Computed values

ordered Ga0.75Al0.25As (space group P3m1) by PET-OMAD-S (machine-learned potential) → lowest optical phonon at the zone centre (negative if imaginary) 44.87 cm⁻¹